Computed values

At the r2SCAN+D3(BJ) level, K2Na2SnO4 (C2/m) (remark: without LO-TO splitting) shows a highest-frequency Γ mode without LO–TO splitting of 537 1/cm.
At the DFT (LDA) level, Cs3K3Br2ClI3 (Cm) (remark: doubtful: it includes the strain energy of another functional's geometry) shows an energy relative to the composition-weighted average of CsKBrI and CsKClI in their R3m forms of 1.105 meV/atom.
At the DFT (LDA) level, YbNi2Si2 (I4/mmm) (+1.5% (100) biaxial strain) (remark: 4f levels left out) shows a calculated Eg of 0.00 eV.
According to DFT (PBEsol), MgAgInTe3 (Cm) has a compression modulus of 41 GPa.
According to DFT (r2SCAN), α-GeTe (R3m) (at 0.5 GPa) has a lowest optical-branch frequency at the BZ center (negative for an imaginary mode) of 102.5 1/cm, an average κL at 300 K of 3.637 W/(m·K), a c-axis κ_lat at 300 K of 2.248 W/(m·K) and a Tr(κL)/3 at 300 K with zero isotopic mass variance of 3.745 W/(m·K). In the lab, GeTe (rhombohedral, R3m) shows a thermal conductivity of 8 W/(m K) (300 K, total, p-type with high carrier concentration).
According to DFT (PBEsol), Sc3Pd2Ga (P4/mmm) has a compression modulus of 108 GPa.
At the DFT (PBEsol) level, NbWO4 (Cmmm) (remark: without LO-TO splitting) shows a highest-frequency Γ mode without LO–TO splitting of 691 1/cm.
At the DFT (PBEsol) level, GaY4N5 (Imm2) shows a conduction-band effective mass of 0.32 m₀.
At the DFT (r2SCAN) level, Y7InO12 (Pm) shows a conduction-band effective mass of 0.91 m₀.
According to DFT (LDA), Sr2AuSb (R-3m) (at the lattice parameters of Sr2AuAs) has a density of electronic states g(E) within roughly 0.2 eV on either side of the Fermi level of 0.371 states/eV per atom and an average electron speed at the Fermi level of 2.101 10⁵ m/s.
At the DFT (r2SCAN) level, SnSi5 (I-4m2) (+3% uniaxial strain along [001]) shows an energy difference ΔE with respect to the unstrained lattice of 7.212 meV/atom and an axial stress under uniaxial loading (tensile positive) of 3.540 GPa.
At the PET-OMat-S (machine-learned potential) level, W2IrNi (Pmm2) shows an atomic volume of 14.4 Å^3/atom.
At the rVV10 level, GeClBr (Pnma) shows a lowest optical-branch frequency at the BZ center (negative for an imaginary mode) of 26.65 1/cm.
At the DFT (LDA) level, ZrMoSe3Te (P3m1) (under 1 GPa pressure) shows a calculated Eg of 0.00 eV.
According to DFT (PBEsol), Cd3Zn5S5Se3 (P3m1) has a conduction-band effective mass of 0.12 m₀.
According to DFT (r2SCAN), Fe2Ni3Pd (P4/mmm) has a lowest optical-branch frequency at the BZ center (negative for an imaginary mode) of 90.51 1/cm.